DFT results

We ran SG4 on a (10-10)-oriented hexagonal AlAgO2 surface (P63/mmc) (5.0 Å thick film) and found that its ionization potential is 5.0 eV. When the (010) surface of CsAsH2 (Cm) (14.8 Å film) is calculated with DFT-LDA, the ionization potential is 3.6 eV. We ran GGA-PBEsol on a sheet of Pd2GeO6 (C2/m) (2 layers) and found that its ionization potential is 7.8 eV. When a sheet of CoTeBr (C2/m) (3 layers) is calculated with HSE06 hybrid DFT, the ionization potential is 5.7 eV. We ran HSE06 hybrid DFT on a (010)-oriented monoclinic CuScSrTe3 surface (P21/m) (6.3 Å thick film) and found that its ionization potential is 4.8 eV. When the (010) surface of Hg3S2Te (Cc) (19.4 Å film) is calculated with HSE06 hybrid DFT, the ionization potential is 5.6 eV. When a (100)-oriented orthorhombic CaCsBr3 surface (Cmcm) (8.6 Å thick film) is calculated with r2SCAN+D3(BJ)+SOC, the ionization potential is 6.0 eV. When a (11-20)-oriented trigonal AlTaN2 surface (P3m1) (6.2 Å thick film) is calculated with HSEsol, the ionization potential is 4.0 eV. When the (110) surface of CsRb4Br5 (I4/mmm) (6.9 Å film) is calculated with mBEEF, the ionization potential is 6.2 eV. We ran HISS+SOC on the (100) surface of Cd5S4Se (I-4) (9.3 Å film) and found that its ionization potential is 6.7 eV. When an ultrathin sheet of trigonal AlGaSeS (P3m1) (4 monolayers) is calculated with DFT-LDA (remark: doubtful), the ionization potential is 4.4 eV. We ran rVV10 on a (010)-oriented monoclinic Al2O3 surface (P21/c) (18.0 Å thick film) and found that its ionization potential is 7.4 eV. We ran HSE06 hybrid DFT on a (100)-oriented orthorhombic ZnCdS2 surface (Pna21) (10.2 Å thick film) and found that its ionization potential is 6.6 eV. We ran r2SCAN meta-GGA on a (010)-oriented orthorhombic HfGeO4 surface (Cmmm) (13.3 Å thick film) and found that its ionization potential is 7.7 eV. When a (100)-oriented monoclinic Sn2Pb2SeTe3 surface (C2/m) (14.5 Å thick film) is calculated with GGA-PBEsol, the ionization potential is 4.9 eV. We ran HISS on a (010)-oriented monoclinic GaAuAg2F6 surface (C2/m) (12.8 Å thick film) and found that its ionization potential is 8.0 eV.